{"compound": "KNa3Mg4F12", "space_group": "Pm", "method": "diffusion Monte Carlo on cohesion (with LDA's fixed nodes, against r²SCAN)", "change in cohesive energy on going from DFT to diffusion QMC [eV per atom]": 0.00}